TiTaSi2 (P2/m) | AM05 (remark: doubtful: it includes the strain energy of another functional's geometry) | ΔH_f -0.30 eV/atom
Hf₂SnSb₃ (P4̄m2) | PET-OMAD-S (machine-learned potential) | ΔH_f -0.43 eV/atom
PbSn₂ZnS₄ (Cm), (100)-plane biaxial strain: +3%, cell clamped out of plane | PBEsol | elastic strain energy 10.26 meV per atom | half-trace of the in-plane stress tensor (compression negative) 2.120 GPa
K₂PtS₂ (Cmc2₁) | vdW-DF3-opt1 | calculated band gap 1.23 eV
VInSbF₆ (P3) | r2SCAN+rVV10 | ΔH_f -2.46 eV/atom
GeO (P4/nmm) | rVV10 | crystallographic density D_x 4.908 g cm⁻³ | average nearest-neighbor distance 1.937 angstrom | c-axis lattice parameter 5.605 angstrom
Sn₃O₄ (P2₁/c), (100)-plane biaxial strain: +3.6%, cell clamped out of plane | rVV10 | lowest zone-center optical phonon frequency (negative if imaginary) 67.06 cm⁻¹
SnSi₆C₇ (I4̄m2) | PET-OMAD-S (machine-learned potential) | lowest zone-center optical phonon frequency (negative if imaginary) 113.7 cm⁻¹ | lattice thermal conductivity at 300 K, averaged over x, y and z 165.3 W m-1 K-1 | basal-plane (⊥ c) lattice thermal conductivity at T = 300 K 217.3 W m-1 K-1 | mean κ_lat of the monoisotopic crystal at T = 300 K 201.9 W m-1 K-1
Fe₂Ga₂S₅ (P3̄m1), +1.2% axial strain in the [112̄0] direction | HSE06 (remark: not the ground state) | maximum spin magnetic moment on a single atom 3.631 μB
Rb₂K₂Na₄SeS₃ (I4mm) | r²SCAN | mean clamped-ion dielectric constant 3.342 | static refractive index n(0) averaged over directions 1.828 | double refraction (n_e − n_o) 0.003
TiHf2Ge6 (C222) | HSE06 | calculated band gap 0.00 eV
ZnMoN₂ (P6₃/mmc), biaxial ε_∥ = +0.75%, (101̄0) plane | r²SCAN | lowest zone-center optical phonon frequency (negative if imaginary) 66.44 cm⁻¹
HfCuAl (Immm) | r²SCAN | ΔH_f -0.34 eV/atom
B₅N₂As₃ (R3m) | r2SCAN+SOC | ΔH_f 0.12 eV/atom
BaSrScTaO₆ (Cm) | r²SCAN (remark: without LO-TO splitting) | highest optical phonon frequency at Γ 829 cm⁻¹
Rb₂HgSe₂ (I4/mmm), cell parameters taken from K₂HgSe₂ | evGW@r2SCAN | calculated minimum direct band gap 3.959 eV